When RhIrPt6 [P4/mmm] is calculated with DFT (r2SCAN), the electric field gradient Vzz at Rh is -0.70 ×10²¹ V/m² and the quadrupole asymmetry parameter for rhodium is 0.00.
We ran r²SCAN+rVV10 on HgCdCl₄ [C2/m, No. 12] and found that its electric field gradient Vzz at Cd is 1.76 ×10²¹ V/m² and its quadrupole asymmetry parameter for cadmium is 0.45.
We ran r²SCAN+rVV10 on TlLaSn₂Cl₈ [P1̄, No. 2] and found that its electric field gradient Vzz at Sn is -14.4 ×10²¹ V/m² and its quadrupole asymmetry parameter for tin is 0.15.
We ran r²SCAN+rVV10 on Ba₇AsS₅ [Cmcm, No. 63] and found that its electric field gradient Vzz at As is -8.67 ×10²¹ V/m², its quadrupole asymmetry parameter for arsenic is 0.62, its absolute value of the nuclear quadrupole coupling constant of arsenic is 65.2 MHz and its maximum arsenic nuclear quadrupole resonance (NQR) frequency is 34.6 MHz.
When Sr₂TiS₈O₂₈ [P2₁/c, No. 14] is calculated with DFT (r2SCAN), the electric field gradient Vzz at Sr is 3.72 ×10²¹ V/m², the quadrupole asymmetry parameter for strontium is 0.85, the absolute value of the nuclear quadrupole coupling constant of strontium is 27.4 MHz, the maximum strontium nuclear quadrupole resonance (NQR) frequency is 4.29 MHz, the electric field gradient Vzz at Ti is 3.26 ×10²¹ V/m² and the quadrupole asymmetry parameter for titanium is 0.16.
When Li₃Tl₃CdBr₈ [R3̄m, No. 166] is calculated with r²SCAN+rVV10, the electric field gradient Vzz at Li is -0.01 ×10²¹ V/m², the quadrupole asymmetry parameter for lithium is 0.35, the absolute value of the nuclear quadrupole coupling constant of lithium is 0.010 MHz, the maximum lithium nuclear quadrupole resonance (NQR) frequency is 0.005 MHz, the electric field gradient Vzz at Tl is -8.90 ×10²¹ V/m² and the quadrupole asymmetry parameter for thallium is 0.03.
We ran DFT (r2SCAN) on Sr2RhAgN [P4/mmm] and found that its electric field gradient Vzz at Ag is -3.53 ×10²¹ V/m², its quadrupole asymmetry parameter for silver is 0.00, its electric field gradient Vzz at N is -3.81 ×10²¹ V/m², its quadrupole asymmetry parameter for nitrogen is 0.00, its absolute value of the nuclear quadrupole coupling constant of nitrogen is 1.88 MHz and its maximum nitrogen nuclear quadrupole resonance (NQR) frequency is 1.41 MHz.
We ran DFT (r2SCAN) on Cu₆GaO₈Br [Fm3̄m, No. 225] and found that its electric field gradient Vzz at Cu is -7.40 ×10²¹ V/m², its quadrupole asymmetry parameter for copper is 0.11, its absolute value of the nuclear quadrupole coupling constant of copper is 39.3 MHz, its maximum copper nuclear quadrupole resonance (NQR) frequency is 19.7 MHz, its electric field gradient Vzz at Ga is 3.49 ×10²¹ V/m² and its quadrupole asymmetry parameter for gallium is 0.79.